Calculated properties

LDA predicts that SnGeSi (space group C2/m, No. 12) ((001) plane strained biaxially by +1%, remaining dimensions unchanged) has a theoretical VBM–CBM gap of 0.0 eV.